First-principles data

| formula | symmetry | system | theory | remark | result |
|---|---|---|---|---|---|
| monoclinic (P21/c) ZrO2 with Ni on 6.25% of the cation sites and compensating vacancies on 3.12% of the O sites | - | stress-free, one quasi-random Zr30Ni2O62 cell | r2SCAN+rVV10 | - | density 5.712 g/cm³; effective phonon frequency of the polar modes 350 cm⁻¹ |
| free-standing (100) slab of tetragonal (P42/nmc) ZrO2 with 8 cation layers | - | indexed with a = 3.6 Å, b = 3.6 Å, c = 5.2 Å, (1×2) surface cell, unpassivated | r2SCAN+rVV10 | not checked against measurements; it may have no barrier to the lower form; only metastable | cation interlayer distance d_1,2, counted from the higher-vacuum-level face 1.494 Å; cation interlayer distance d_2,3, counted from the higher-vacuum-level face 1.993 Å; cation interlayer distance d_3,4, counted from the higher-vacuum-level face 1.696 Å; cation interlayer distance d_4,5, counted from the higher-vacuum-level face 1.921 Å; cation interlayer distance d_5,6, counted from the higher-vacuum-level face 1.644 Å; cation interlayer distance d_6,7, counted from the higher-vacuum-level face 2.128 Å |
| diamond cubic Si | Fd-3m, cubic | Nb_Si, lowest formation energy configuration for each q | DD-r2SCAN | - | relaxation volume for q = +1, E_F at the VBM 0.8 Å^3; relaxation volume at charge +1, Fermi level at the bottom of the conduction band -2.0 Å^3; gradient of formation energy against tensile biaxial strain, (001) plane, charge +1, p-type limit (E_F at VBM) -6 meV/%; strain sensitivity of the defect formation energy under [110] uniaxial tensile stress, signed minimum over orientations (q = +1, Fermi level at VBM) -61 meV/%; upper limit over orientations of the formation energy vs. tensile strain slope, uniaxial stress along [110], charge +1, Fermi energy at the valence band edge 55 meV/% |
| (Y, F) co-doped anatase TiO2 (1 Y_Ti + 1 F_O in 8 f.u.) | - | most stable arrangement identified, P1 cell fully relaxed at 0 GPa, ideal anatase axis convention with a ≤ b | DFT (PBEsol) | not checked against measurements; functionals give different space groups; includes local shifts around the defects | mean polar off-centring of titanium along the a axis 0.011 Å; mean Ti polar displacement along the b axis 0.003 Å; polar displacement parallel to c averaged over titanium sites 0.053 Å |
| regular Si-N bond near the interface of nitrided SiO2 on Si(001) | - | 1.5 Å into the amorphous SiO2 from interface 1, total charge 0, reaction: Si-N + H2 → Si-H + H-N | RPBE + transition-state theory with a kT/h prefactor | one path at one site in one model; may include a change elsewhere in the stack; not checked against measurements | log10 k_r (s⁻¹, ZPE-corrected, T = 125 °C) -7.0; log10 k_r (s⁻¹, ZPE-corrected, T = 400 °C) 1.4 |
| substitutional ruthenium on an nickel site in a-Ni60Nb40 | - | mean of the per-site values | PBEsol on r2SCAN geometries | the same calculation in r2SCAN missed its lab check; a learned potential made the glass; only 2 sites gave a value; sites were chosen for an easy hop of the host's atom | difference in vacancy-mediated diffusion activation energy from Ni self-diffusion, taken as barrier difference less vacancy binding energy -0.12 eV |
| CH3Br* → CH3* + Br* on Mo(110) | - | - | harmonic transition-state theory on rev-vdW-DF2 | this method missed its lab check on barriers | log₁₀ of the forward rate constant k_f (s⁻¹) at 200 °C 9.8; log₁₀ of the forward rate constant k_f (s⁻¹) at 300 °C 10.4; log₁₀ of the forward rate constant k_f (s⁻¹) at 400 °C 10.8; log₁₀(k_−1/s⁻¹), reverse step, per site with θ = 1 for each reacting adsorbate, T = 300 °C -10.3; log₁₀ of the surface reaction probability per collision from the gas phase at 300 °C 0.0 |
| unsupported 4-cation-layer HfO2 (001) slab cleaved from the monoclinic P21/c phase | - | 2 × (O → 2 F) per face per cell, cell area 26 Å² | r2SCAN+rVV10 | not checked against measurements | percentage change from bulk in the separation of cation layers 1 and 2 (labelled from the surface inwards, mean of upper and lower faces) 1.7 %; percentage change from bulk in the separation of cation layers 2 and 3 (labelled from the surface inwards, mean of upper and lower faces) 0.2 % |
| Sb-doped In2O3 (Ia-3, 6.25% of In sites substituted, 1.9×10²¹ cm⁻³) | - | neutral dopant in a periodic supercell, site coordinated by 6 O, undoped r2SCAN lattice parameters, without SOC | LAK on r2SCAN geometries | not checked against measurements; the conduction band edge is ill-defined | shift with doping of the lowest-lying state of the split conduction band minimum (CBM) -0.646 eV; spectral weight of the lowest level of the split conduction band edge 76 %; dopant-induced shift of the second-lowest CBM sublevel 1.461 eV; spectral weight of the second-lowest level of the split conduction band edge 22 % |
| gas-phase DEA reaction SiOFBr + e⁻ → SiFBr⁻ + O | - | - | CCSD(T)//ωB97X-D3(BJ) | not checked against measurements | thermochemical reaction threshold ΔE(0 K) 4.49 eV |
| interstitial H in amorphous InGaZnO4 (cooled at 270 K/ps) | - | 168-atom sample no. 7 | HISS | a learned potential made the glass; not checked against measurements | position of the (+1/-1) defect level below the bottom of the conduction band (energetically most favourable site for each charge, hydride centres only at -1) -0.59 eV; CTL (+1/-1) depth from the CBM, most stable site at each charge -0.49 eV |
| rhodium atom replacing molybdenum in a free-standing 2H-MoS2 monolayer | - | - | HSE06 hybrid DFT | a hybrid suits the metal reservoir poorly; not checked against measurements | formation energy in the neutral charge state with chemical potentials from fcc Rh and bcc Mo 4.01 eV |
| CuAu-I ordered InGaAs2 | P-4m2 | vacancy of In next to interstitial H, In and Ga in alternate (001) planes (the real alloy is mostly random), charge -2, atom: As with 1 H at 1.51 Å, 2 Ga at 2.49 Å and 1 In at 2.64 Å, 1.5 Å from the defect | r2SCAN ΔSCF | such values missed their lab check; one k-point can split like atoms by about 0.3 eV | binding-energy shift of the As 3d photoemission peak from its position in the defect-free material 0.04 eV; As 3d BE shift due to initial-state effects, relative to the perfect lattice -0.17 eV; ΔE_B(As 3d) due to final-state effects (vs. the pristine host) 0.21 eV |
| hexagonal wurtzite Al0.75Sc0.25N with 8.33% anion-site P doping | - | 0 GPa, Al36Sc12P4N44 quasirandom supercell, single configuration, one polar domain | HSE06 hybrid DFT | the same calculation in r2SCAN+rVV10 missed its lab check | piezoelectric tensor component d33 13.0 pm/V; piezoelectric tensor component d31 -4.4 pm/V; piezoelectric tensor component d15 -2.1 pm/V; d33,f (clamped film, along c) 8.96 pm/V |
| B at the Mo(110)/TaN(0001) coincidence interface with N-terminated WC-type TaN | - | 1.05 nm² of interface per solute atom, surface cell ratio 15:14, relative rotation 0.4°, residual TaN strain 1.4% / -0.7% | r2SCAN meta-GGA | not checked against measurements; an idealized interface, with no sites tried inside the TaN; the fracture surfaces are metastable | E_seg^FS, interstitial solute from bulk Mo to the Mo fracture surface (negative = bound) -2.75 eV |
| O adlayer on the Al-terminated Al3Ta(110) surface | - | A = 1.4 nm² | optB88-vdW//rev-vdW-DF2 | not checked against measurements; the surface itself rearranges; at best metastable in rev-vdW-DF2; may be far too high, as forms that rebuild the surface were set aside | integral formation energy per adsorbate at 22.2 nm⁻², referred to gaseous O2 -4.32 eV |